When CH3OH(ads) → CH2OH(ads) + H(ads) on chd-precovered (1.2 nm⁻²) Ru(10-15) (1.69 nm² cell, chd: 1,3-cyclohexadiene) is calculated with rev-vdW-DF2 (remark: not checked against measurements), the reaction energy (each species adsorbed separately) is -0.30 eV. We ran optB88-vdW//rev-vdW-DF2 on BH3* → BH2* + H* on Rh(211) precovered with 1.7 hfac nm⁻² (1.78 nm² cell, hfac: hexafluoroacetylacetonate) (remark: not checked against measurements; the layer has a lower arrangement that the search missed; the search may have missed a lower arrangement of the layer) and found that its reaction energy (each species adsorbed separately) is -0.27 eV. We ran r²SCAN+rVV10//rev-vdW-DF2 on the reaction Ir(cyclo[CCH2CH2CHCHCH2CH2CH])(MeCp)* → Ir(MeCp)* + cyclo[CCH2CH2CHCHCH2CH2CH]* on Ir(100) (remark: this method puts whole depositions too far uphill; an adsorbate's ring lies on the surface, and has nearly left its metal) and found that its reaction energy (each species adsorbed separately) is -0.45 eV. When the reaction AsHC(CH3)3* → AsH2* + CH2C(CH3)2(g) (β-hydride elimination; the group's β H atom goes to the As atom that bore the alkyl) at the two atoms of one dimer (Si-AsHC(CH3)3 and Si-H) on otherwise hydrogen-terminated Si(001) 2x1 surface (2.36 nm² cell) is calculated with r²SCAN+rVV10 (remark: not checked against measurements), the reaction energy (to the separated products) is 1.14 eV, the reaction energy (to the adsorbed products, before desorption) is 0.93 eV and the desorption energy of the gaseous product is 0.21 eV. We ran rev-vdW-DF2 on the reaction Zr(C2H5)F3(a) + H(a) → ZrF3(a) + C2H6(a) on Al-terminated (110) D0₂₃-ZrAl3 (remark: this method puts whole depositions too far uphill) and found that its reaction energy (each species adsorbed separately) is 0.37 eV. We ran rev-vdW-DF2 on the reaction CH3OH* → CH3* + OH* on Mo(110) precovered with 2.3 (EtCp) per nm² (1.75 nm² cell) (remark: not checked against measurements) and found that its reaction energy (each species adsorbed separately) is -1.92 eV. We ran r²SCAN+rVV10//rev-vdW-DF2 on surface decomposition of AlH(CH3)2* to Al(CH3)2* + H* on the Al termination of Ni2Al3(10-11) (remark: this method puts whole depositions too far uphill) and found that its reaction energy (each species adsorbed separately) is -0.09 eV. When the reaction Cu(cyclo[CCH2CH2CHCHCH2CH2CH])(hfac)* → Cu(hfac)* + cyclo[CCH2CH2CHCHCH2CH2CH]* on Al/Cu-terminated θ-CuAl2(101) (hfac: hexafluoroacetylacetonate) is calculated with optB88-vdW//rev-vdW-DF2 (remark: this method puts whole depositions too far uphill), the reaction energy (each species adsorbed separately) is -0.47 eV. We ran RPBE//r²SCAN+rVV10 on the etch step SF6(g) → 3 F (each on 1 Ir) + SF3 (on 1 O) (SF6 breaking its S-F bond) on bare (110) facet of IrO2 (1.20 nm² cell) (remark: not checked against measurements; a structure isn't fully relaxed; its electronic state is in doubt) and found that its reaction energy (from the separated reactants to the product) is -3.21 eV. When Al(CH3CH(CH2)CH3)2(Cp)(a) → Al(CH3CH(CH2)CH3)2(a) + Cp(a) on aluminum-terminated NiAl(100) is calculated with r²SCAN+rVV10//rev-vdW-DF2 (remark: this method puts whole depositions too far uphill; a bond is so stretched that an adsorbate may be little more than its pieces; an adsorbate's ring lies on the surface, and has nearly left its metal), the reaction energy (each species adsorbed separately) is -0.77 eV. We ran ωB97M-V//r²SCAN+rVV10 with a CCSD(T) cluster correction on the etch step (*C)2CH2 + H(g) → (*C)CH3 + *C• (H• breaking the C-C back bond; once the site has reacted with 1 H2) on diamond(111), with one H on each top C atom (0.88 nm² cell) (remark: not checked against measurements; its electronic state is in doubt) and found that its reaction energy (from the separated reactants to the product) is -1.15 eV. We ran rev-vdW-DF2 on the reaction of 1,5-COD* with O* forming cyclo[CH2CH2CHCHCH2CHCHCH]* and OH* at Pt(111) (cod: 1,5-cyclooctadiene) (remark: not checked against measurements) and found that its reaction energy (each species adsorbed separately) is -0.30 eV. When the reaction CH4* → CH3* + H* on Al-terminated γ-TiAl(110) precovered with 4.4 Al(CH3) per nm² (1.37 nm² cell) is calculated with rev-vdW-DF2 (remark: not checked against measurements), the reaction energy (each species adsorbed separately) is 0.58 eV. When the reaction O-H* + BCl3 → O-BCl2* + HCl (first ligand exchange) on hydroxylated wurtzite-phase ZnO(0001) surface, with 5.6 bridging OH per nm² (1.08 nm² cell) is calculated with r²SCAN+rVV10 (remark: not checked against measurements; other bonds change too; the polar slab has an unscreened field), the reaction energy (from the separated reactants to the separated products) is -1.47 eV, the reaction energy (from the separated reactants to the adsorbed products, before desorption) is -2.00 eV and the desorption energy of the gaseous product is 0.53 eV. When the etch step (*O)SiF3 + HF(g) + NH3(g) → *OH + NH3(g) + SiF4(g) (HF breaking the last Si-O back bond, with NH3 as the proton's relay) on SiO2(101) surface in the α-cristobalite phase with a silanol number of 4.9 OH/nm² (single silanols) (1.63 nm² cell) is calculated with r²SCAN+rVV10 (remark: not checked against measurements), the reaction energy (from the separated reactants to the separated products) is 0.05 eV, the reaction energy (from the separated reactants to the separated products, at the best site found) is -0.03 eV, the reaction energy (from the separated reactants to the adsorbed products, before desorption) is -1.16 eV and the desorption energy of both gaseous products is 1.21 eV. When the reaction SiN(C(CH3)(NCH3))(CH3)* → Me-amd* + Si* on Co/Si-terminated CoSi2(110) (Me-amd: N,N'-dimethylacetamidinate) is calculated with rev-vdW-DF2 (remark: not checked against measurements), the reaction energy (each species adsorbed separately) is 0.18 eV. We ran optB88-vdW//rev-vdW-DF2 on the elementary step CH3I* → CH3* + I* on the Si-terminated (210) surface of HfSi (cell with b < c < a) (remark: not checked against measurements) and found that its reaction energy (each species adsorbed separately) is -0.98 eV. We ran RPBE//rev-vdW-DF2 on the reaction H2* → 2 H* on Al-terminated RuAl(100) precovered with 5.6 Cl per nm² (1.07 nm² cell) (remark: not checked against measurements; the search may have missed a lower arrangement of the layer) and found that its reaction energy (each species adsorbed separately) is -0.40 eV. When the reaction Si2H5* → SiH2* + SiH3* (decomposition of an adsorbed fragment; the group's SiH3 moves to a surface Ge atom that is bonded to its site, and its Si atom bonds to a surface Ge atom that is bonded to its site) at neighbouring atoms of two dimers in one row (Ge-Si2H5 and Ge-H) on clean Ge(001)-(2×1) apart from the reaction site (2.56 nm² cell) is calculated with RPBE//r²SCAN+rVV10 (remark: not checked against measurements), the reaction energy (to the product, at the best site found) is 0.06 eV. We ran rev-vdW-DF2 on the reaction Si(CH3)(N(C(CH3)(NCH3))(CH3))* → Me-amd* + SiCH3* on Co(0001) (Me-amd: N,N'-dimethylacetamidinate) (remark: not checked against measurements) and found that its reaction energy (each species adsorbed separately) is -0.13 eV. We ran r²SCAN on r²SCAN+rVV10 geometries on the reaction Si-O + HBr → Si-Br + H-O of one molecule with one Si-O bond in organosilicate glass (SiCOH) with one methyl group to three Si (modelled as Si30C10O55H30) (at one 1.63 Å bond picked as typical, with the attacked Si bonded to 3 O and 1 C, and the leaving O to 2 Si at an angle of 144° to the bond) (remark: the same calculation in r2SCAN+rVV10 missed its lab check on reaction energies; the glass is a bond-switching model; the attacked bond doesn't fully break) and found that its reaction energy (from the free gas and the empty glass, negative if favourable) is 1.42 eV. When the etch step (*Si)SiCl3 + HCl(g) → *SiH + SiCl4(g) (HCl breaking the last Si-Si back bond; once the site has reacted with 2 HCl) on Cl-covered Si0.5Ge0.5(100) surface (2×1, 1 Cl on each dimer atom) (at the Si that starts bonded to Cl at 2.04, Cl at 2.04, Cl at 2.04 and Si at 2.38 Å, whose 2.38 Å bond breaks, 1.22 nm² cell) is calculated with rev-vdW-DF2//r²SCAN+rVV10 (remark: not checked against measurements; includes the strain of a crowded layer; may include the relief of strain in an etched pit; one random arrangement of the alloy), the reaction energy (from the separated reactants to the separated products) is -1.07 eV, the reaction energy (from the separated reactants to the adsorbed products, before desorption) is -1.49 eV and the desorption energy of the gaseous product is 0.42 eV. We ran optB88-vdW//rev-vdW-DF2 on the reaction cyclo[CH2CH2CH2CHCHCH]* → chd* + H* on Si-terminated hexagonal MoSi2(10-11) (chd: 1,3-cyclohexadiene) (remark: not checked against measurements) and found that its reaction energy (each species adsorbed separately) is -0.13 eV.